Task: estimate the r2SCAN+rVV10 result for tetragonal LaSb (No. 123).
Answer: average interband ε₂ between 800 and 2500 nm 20

Task: estimate the r2SCAN result for orthorhombic WNiPt (No. 44).
Answer: average interband ε₂ between 800 and 2500 nm 34

Task: estimate the r2SCAN result for tetragonal HfRh7As2 (No. 139).
Answer: average interband ε₂ between 800 and 2500 nm 42

Task: estimate the r2SCAN result for ZrSiAs (P4/nmm).
Answer: average interband ε₂ between 800 and 2500 nm 15

Q: What does r2SCAN give for orthorhombic Pd6Au5In (No. 71)?
A: The average interband ε₂ between 800 and 2500 nm is 25.

Task: estimate the r2SCAN result for Ca4AlSn3 (I4/mcm).
Answer: average interband ε₂ between 800 and 2500 nm 15

Task: estimate the r2SCAN result for orthorhombic ZrNiSi2 (No. 71).
Answer: average interband ε₂ between 800 and 2500 nm 37

Task: estimate the r2SCAN result for orthorhombic LaRh3GaB (No. 63).
Answer: average interband ε₂ between 800 and 2500 nm 38

Task: estimate the r2SCAN+rVV10 result for monoclinic CaLa2YBi4 (No. 10).
Answer: average interband ε₂ between 800 and 2500 nm 16

Task: estimate the r2SCAN result for orthorhombic Hf4Ir3Cu (No. 25).
Answer: average interband ε₂ between 800 and 2500 nm 41

Q: What does r2SCAN give for La5Al2Sn5 (C2/m)?
A: The average interband ε₂ between 800 and 2500 nm is 30.

Q: What does r2SCAN give for La4Ni3C5 (C2/m)?
A: The average interband ε₂ between 800 and 2500 nm is 28.

Q: What does r2SCAN give for Pd8SnSb2 (C2/m)?
A: The average interband ε₂ between 800 and 2500 nm is 35.

Q: What does r2SCAN give for BaCu2Se3 (P21/m)?
A: The average interband ε₂ between 800 and 2500 nm is 5.1.

Q: What does r2SCAN give for monoclinic Ta2V4C3P3 (No. 15)?
A: The average interband ε₂ between 800 and 2500 nm is 36.

Task: estimate the r2SCAN result for CsInGe (P4/nmm).
Answer: average interband ε₂ between 800 and 2500 nm 4.6